According to r²SCAN, VAu3Al (space group P-1) has an atomic volume of 16.3 Å^3/atom.

At the r²SCAN level, YIrPtSi2 (space group P4/nmm) shows a wavelength of the reflectance dip of 480 nm and a minimum reflectance of the dip of 41 %.

At the r²SCAN level, Mn3VS8 (space group P63mc) shows a V–S nearest-neighbor distance of 2.31 Å and a Mn–S nearest-neighbor distance of 2.33 Å.

At the r²SCAN level, La3PdPt2 (space group R-3c) shows a Pd–Pt nearest-neighbor distance of 2.85 Å and a La–Pt nearest-neighbor distance of 3.01 Å.

At the r2SCAN+U level, FeInTeO6 (space group P42nm) shows a B/G of 2.19, a speed of sound (longitudinal) of 7.03 km s⁻¹, a transverse speed of sound of 3.75 km s⁻¹, a mean acoustic wave velocity of 4.19 km s⁻¹, a θ_Debye of 551 K and a κ_min of 1.6 W/(m·K).

At the r2SCAN+rVV10 level, LiAg3HfTe4 (space group P-43m) shows a density-of-states mass of conduction electrons of 3.0 m_e, an effective density of states for electrons at T = 300 K of 1.3e+20 cm^-3, a ΔE to next CB of 0.20 eV, an effective mass (holes) of 0.61 m_e, a DOS effective mass m*_DOS (holes) of 1.3 m_e and a Nv at 300 K of 3.9e+19 cm^-3.

According to r2SCAN+rVV10, Y4Sb2AsSe (space group P2/m) has a DOS-weighted average of E − EF over occupied As 4s states of -11.27 eV, a 4p orbital population per As atom (occupied states) of 4.0, a DOS-weighted average of E − EF over occupied As 4p states of -3.16 eV, a 4p orbital population per Se atom (occupied states) of 4.7 and a DOS-weighted average of E − EF over occupied Se 4p states of -4.85 eV.

At the r²SCAN level, Y2Ir2Ga (space group Immm) shows a CIELAB lightness of 71, a CIELAB red-green coordinate a* of 6, a color parameter b* of 0.00 and a C* (CIELAB color) of 6.

According to r2SCAN+rVV10, AgCuZrTe3 (space group C2/m) has a pressure derivative of the band gap of -64.8 meV/GPa, a calculated derivative of the band gap with respect to ln V of 2.66 eV, a calculated volume deformation potential of the minimum direct band gap of 2.23 eV and an inverse volume compressibility of 41.1 GPa.

At the r²SCAN level, Au14GaGe (space group Amm2) shows a 5d orbital population per Au atom (occupied states) of 9.7, a DOS-weighted average of E − EF over occupied Au 5d states of -4.37 eV, a 4s orbital population per Ga atom (occupied states) of 1.4, a DOS-weighted average of E − EF over occupied Ga 4s states of -6.26 eV, a 4p orbital population per Ga atom (occupied states) of 2.3 and a DOS-weighted average of E − EF over occupied Ga 4p states of -4.55 eV.

According to r2SCAN+rVV10, BaAuBi2 (space group Cmcm) has a plasma frequency of 4.39 eV, an rms band velocity at the Fermi level of 7.93 ×10⁵ m/s, a product of resistivity and mean free path of 21.7 ×10⁻¹⁶ Ω m², a plasma frequency along the direction where it is lowest of 1.80 eV, a Drude plasma energy (maximum over directions) of 5.94 eV and a ρλ product along the best axis of 12.8 ×10⁻¹⁶ Ω m².

According to r2SCAN+U, V3O4F2 (space group P-1) has an energy above the convex hull of 18 meV per atom and a ρ_calc of 4.42 g/cm³.

At the r²SCAN level, Zr2TaPd9 (space group P4/mmm) shows a net magnetization of 0.041 T and a spin polarisation at the Fermi level of 30 %.

According to r²SCAN, RhPd2AuIn4 (space group R-3m) has a resistivity × MFP, worst axis of 11.3 ×10⁻¹⁶ Ω m².

At the r²SCAN level, AgPuO3 (space group Pnma) shows a me* along b of 2.9 m_e, an electron effective mass along c of 4.3 m_e and an effective electron mass in the a direction of 5.4 m_e.

At the r²SCAN level, Y5As4S (space group I4/m) shows an optical reflectivity R at 450 nm of 34 %, an optical reflectivity R at 550 nm of 33 %, an optical reflectivity R at 633 nm of 31 % and an optical reflectivity R at 650 nm of 31 %.